Ti(N(CH3)2)Cp adsorbed on N/Ti-terminated TiN(100); rev-vdW-DF2; minimum adsorbate–surface Ti–N distance 1.94 Å; shortest bond between an Ti atom of the adsorbate and an Ti atom of the surface 2.87 Å; minimum adsorbate–surface N–Ti distance 2.25 Å; titanium–nitrogen bond length in the adsorbate 2.07 Å; carbon–nitrogen bond length in the adsorbate 1.47 Å; max. Ti-C bond length (adsorbate) 2.41 Å
Si (space group Fd-3m), ordered alloy with Sn on 1 of 16 Si sites, neutral Si15Sn cell of symmetry F-43m, in tension along [111], other stresses relaxed; r²SCAN; interatomic distance for the most elongated Si–Si neighbor pair under 12.5% tensile strain 2.680 Å; interatomic distance for the most elongated Si–Si neighbor pair under 15% tensile strain 2.771 Å; interatomic distance for the most elongated Si–Si neighbor pair under 17.5% tensile strain 2.892 Å; interatomic distance for the most elongated Si–Si neighbor pair under 20% tensile strain 3.014 Å; interatomic distance for the most elongated Si–Si neighbor pair under 22.5% tensile strain 3.316 Å
wurtzite AlN with Mg on 8.33% of the cation sites and Zr on 8.33% of the cation sites, (0001) film at +3% biaxial strain, one quasi-random Al40Mg4Zr4N48 cell, single domain; r²SCAN (remark: not checked against measurements); e33 2.68 C/m2; e31 -0.48 C/m2; e15 -0.11 C/m2; effective thin-film piezoelectric coefficient e31,f -1.84 C/m2
quartz (SiO2) (space group P3221, No. 154), interstitial Ir atom, spin-polarized, total moment 0 μB at charge state +3 and 1 μB at charge state +2, not the lowest-energy structure but a metastable one at charge state +2; r²SCAN (remark: an unsure charge correction; one charge would lose its carrier to a band); mass-weighted lattice relaxation ΔQ between the +3 and +2 charge states 7.24 amu^½ Å; largest single-atom relaxation between charge states +3 and +2 0.38 Å
Si(CH3)2* on Ru(0001); RPBE//rev-vdW-DF2 (remark: the same calculation in rev-vdW-DF2 missed its lab check); E_form (ref. CH4(g), SiH4(g), H2(g)) 0.01 eV
hydroxylated (111) surface of bixbyite In2O3 with 3.4 bridging OH groups per nm², following adsorption of 4.5 HF per nm², A = 1.78 nm² per surface cell; HSE06//r²SCAN+rVV10 (remark: a rebuilt layer, which a real surface needn't reach); vacuum level shift relative to the unmodified surface, referenced to the electrostatic potential deep in the slab 1.30 eV
clean (110) surface of molybdenum, C atom (in CH3; bonded to 3 H, and to 3 Mo of the surface) of reacted HfCp2Me2 (split into C11H13Hf (on Mo) and CH3 (on Mo)), at a coverage of 0.89/nm²; r²SCAN ΔSCF on r²SCAN+rVV10 geometries (remark: not checked against measurements; other products may be lower); core-level C 1s binding-energy shift (relative to C bonded to 3 H and Hf in gaseous HfCp2Me2, after adding the adsorbate-free surface's work function) 0.50 eV; initial-state part of the C 1s shift (relative to C bonded to 3 H and Hf in gaseous HfCp2Me2, after adding the adsorbate-free surface's work function) 3.16 eV; final-state (screening) part of the C 1s shift (relative to C bonded to 3 H and Hf in gaseous HfCp2Me2, after adding the adsorbate-free surface's work function) -2.66 eV
amorphous Si3N4 with 4.3 NH2 and 4.3 NH per 100 Å² of surface, reaction N-[C6H12BO2]* + MoO2Cl2 → N-MoOCl2(O[C6H12BO2])* at a full inhibitor layer of pinacolborane (bound by HBpin + H* → BC6H12O2* + H2; 1.7 per nm²), slab cell with a surface area of 1.16 nm²; rev-vdW-DF2//r²SCAN+rVV10 (remark: not checked against measurements; its edge-sharing tetrahedra may be unusually reactive; one patch of a glass that a learned potential made; the slab has a lower form); transition-state energy relative to the separated reactants 0.77 eV; activation energy from the adsorbed state 1.39 eV; reaction energy from the separated reactants to the adsorbed products -0.46 eV
the gas-phase dissociative ionization e⁻ + Rh(NH2)3 → Rh(NH2)2⁺ + NH2 + 2 e⁻; ωB97M-V//ωB97X-D3(BJ) (remark: not checked against measurements; a ground state's spin is unsure; spin-contaminated); thermochemical threshold Eth(0 K) 10.48 eV
am-InGaZnO4, O atom (neighbours Ga at 1.85 Å (which has 4 O), Ga at 1.92 Å (5 O), Zn at 1.93 Å (4 O)), quenched, defect-free, sample ID 4, 1 eV broadening applied, energy calibrant: measured ZnO peak; r²SCAN with half a core hole (remark: such values missed their lab check; a learned potential made the glass); photon energy at which the O K-edge absorption cross section first reaches 0.25 Mb 532.60 eV; centre of gravity of the oxygen K-edge X-ray absorption spectrum over 528–548 eV 539.18 eV; O K-edge XAS peak position (1st of 3 peaks) 535.5 eV; O K-edge XAS peak position (peak 2 of 3) 537.0 eV; energy of the 3rd of 3 absorption maxima at the oxygen K edge 541.2 eV
monoclinic HfO2 (space group P21/c, No. 14), interstitial W atom, charge -1, spin 1/2, about C1 symmetry, nucleus: Hf with 7 O at 2.07 to 2.24 Å, 2.88 Å from the atom with the most spin; HSE (remark: hardly checked against measurements for such a metal; the isotropic part lacks core polarization); ¹⁷⁷Hf isotropic hyperfine parameter a_iso -7.38 MHz; axial hyperfine constant b of hafnium-177 with A∥ = a + 2b -0.63 MHz
asymmetric CSL boundary of fcc Rh with an C interstitial, Σ75, 52.2°, (3 -4 0)/(2 -11 10), site no. 73 of 141 in order of increasing energy from a machine-learning potential, 0.92 solutes per nm²; GGA-PBEsol (remark: not checked against measurements); binding energy relative to the solute's most stable bulk Rh site, negative when bound 0.01 eV
dissociation of adsorbed CH3C(CH3)O into adsorbed CH3CCH3 and adsorbed O on the Si-terminated (021) surface of C49-TiSi2 (indexed with a < c < b); RPBE//rev-vdW-DF2 (remark: not checked against measurements; the surface itself rearranges); surface reaction energy ΔE, each adsorbate in its own cell -0.46 eV
the reaction Mo(NH3)I* → MoI* + NH3* on Mo/N-terminated β-Mo2N(001); rev-vdW-DF2 (remark: this method missed its lab check); reaction barrier measured from the adsorbed reactant 0.76 eV
transition state of the gas-phase protolysis Rh(CH2CHCH2)3 + HN(CH3)2 → Rh(CH2CHCH2)2(N(CH3)2) + CH3CHCH2, S = 0 pathway; ωB97X-D3(BJ); magnitude of ν_imag 1310 1/cm; Hirshfeld charge of the first reactant fragment 0.05 e
the gas-phase reaction TiCpCl3 → TiCpCl2 + Cl; PBE0-D3(BJ); reactant Ti-Cl distance to the leaving group 2.213 Å; total Wiberg-Mayer bond order to the leaving ligand 0.97; relaxed force constant of the breaking bond 217 N/m; Bader charge of the leaving ligand in the reactant -0.57 e; electronic dissociation energy with fragments kept at their geometries in the reactant 394 kJ/mol
gaseous TeHI, name: hydridoiodotellurium; ωB97M-V//ωB97X-D3(BJ); Te 5p contribution to the orbital from which the electron is removed in vertical ionisation 75 %; I 5p contribution to the orbital from which the electron is removed in vertical ionisation 25 %; r.m.s. radius of the orbital that loses an electron on vertical ionisation 1.9 Å
Cu2O(100) with 5.6 bridging OH/nm² (model of native copper oxide), reaction Mo(C6H6)2 → C12H11Mo* + H* (by C-H scission), 10 Pa gas pressure, 1.43 nm² cell; transition-state theory on optB88-vdW//r²SCAN+rVV10 (remark: r2SCAN+rVV10 missed its lab check on sticking probabilities; a by-product's leaving isn't counted; a lower path may exist; a structure isn't fully relaxed; the product can fall back, so it assumes a further step that takes 1 s); log10 of the site-normalised net rate (s⁻¹) at 150 °C, parallel reactions not considered -7.3; log10 of the site-normalised net rate (s⁻¹) at 250 °C, parallel reactions not considered -5.8; log10 of the site-normalised net rate (s⁻¹) at 350 °C, parallel reactions not considered -5.5; log10 of the site-normalised net rate (s⁻¹) at 450 °C, parallel reactions not considered -6.3
gaseous Ti(NEtMe), name: (ethylmethylamido)titanium; ωB97X-D3(BJ) (remark: a ground state's spin is unsure); Hirshfeld partial charge on titanium 0.18 e; Hirshfeld charge on the NEtMe ligand -0.18 e; Hirshfeld ρs(Ti) 2.91; NEtMe spin population (Hirshfeld) 0.09
amorphous In-Zn mixed oxide with a molar In-to-Zn ratio of 1:3, Zn atom (bonded to 4 O; to 5 O without the defect; 2.92 Å from the defect) at interstitial H (charge -1; as H on metal; nearest metals Zn at 1.6 Å, Zn at 1.7 Å, Zn at 2.6 Å, Zn at 2.6 Å and Zn at 2.8 Å); LAK on r²SCAN geometries (remark: such values missed their lab check; a learned potential made the glass; usually not the lowest form at this charge; includes a lasting rearrangement of the glass; the sign means little, as η is near 1); ⁶⁷Zn quadrupole coupling C_Q (eQV_zz/h) -24.2 MHz
Lu3Ru (space group Pnma), r2SCAN structure, axes c < a < b; GGA-PBEsol; (ρ₀λ)_a, constant mean free path 46.9 ×10⁻¹⁶ Ω m²; ρλ along the b axis at constant λ 29.1 ×10⁻¹⁶ Ω m²; ρ₀λ product along c (constant mean free path approximation) 37.4 ×10⁻¹⁶ Ω m²; resistivity-mean free path product ρλ in the constant-λ approximation (from the orientationally averaged conductivity) 36.4 ×10⁻¹⁶ Ω m²
α-As2Te3 (space group C2/m, No. 12), P incorporated on the Te sublattice, Wyckoff letter i, multiplicity 4, bonded to 3 As, mean bond length 2.80 Å; r²SCAN+rVV10 with HSE06 band edges + a hydrogenic model with r²SCAN's band mass (remark: spin-orbit coupling matters here, and is left out; not converged with the cell's size; this method missed its lab check); (0/1−) acceptor level above the valence band 0.00 eV; (0/1−) acceptor level below the conduction band 0.76 eV
clean GaAs(110) surface, C atom (bonded to 3 H and O) of intact adsorbed MeOH, at a coverage of 0.74/nm²; HSE06 ΔSCF on r²SCAN+rVV10 geometries (remark: its lab check passed, but had no case like this; less sure, as electrons probably drifted into a level that the hole pulls down); C 1s core-level binding energy (CLBE, from the surface's pre-adsorption vacuum level, aligned to one measured peak) 292.01 eV
reactant complex of the gas-phase ligand exchange ScCp3 + Al(CH3)3 → Sc(CH3)Cp2 + Al(CH3)2Cp, calculated as a singlet; ωB97X-D3(BJ); r(Sc–C) of the scissile bond 2.54 Å; scandium-carbon bond order from Mayer analysis for the bond that the reaction breaks 1.44; r(Al–C) of the scissile bond 1.96 Å; aluminum-carbon bond order from Mayer analysis for the bond that the reaction breaks 1.06; r(Sc–C) for the bond made in the reaction 5.57 Å; Mayer bond order (MBO) of the Sc–C bond created during the reaction 0.00